Computed values

B2 AgZn; PBEsol; near-Fermi-level density of states (DOS, window half-width ≈ 0.2 eV): 0.242 states/eV per atom; mean Fermi speed: 14.13 10⁵ m/s; Voigt–Reuss–Hill shear modulus: 26.10 GPa; modulus of elasticity (Hill average): 72.76 GPa; energy per atom referenced to the P4/mmm structure: 1.00 meV per atom; Poisson's ratio (Voigt–Reuss–Hill average): 0.394
InGa4AlSb6 (P3m1); PET-MAD-S 1.6 (machine-learned potential) (remark: without LO-TO splitting); maximum zone-center phonon frequency (no LO-TO splitting): 320 cm^-1
Sc2In3Al2N7 (R3m), ε_[0001] = +1.5%, uniaxial; PBEsol; theoretical direct gap E_g,dir: 1.829 eV
Sb2GaPAs2 (Imm2), lattice fixed to that of In2GaPAs2; PBEsol; near-Fermi-level density of states (DOS, window half-width ≈ 0.2 eV): 0.463 states/eV per atom
gold sesquioxide (Au2O3) (Fdd2); PBEsol; harmonic mean of the directional hole effective masses: 2.043 m0
Ca3Cd3Sb4 (P-42m), under 6 GPa pressure; LDA; theoretical band gap: 0.46 eV
LiNbO3 (C2/m); SCAN (remark: doubtful); m_e*: 1.40 m0
KBiHf2O6 (P4/mmm); PBEsol; formation energy from the elements: -2.73 eV atom⁻¹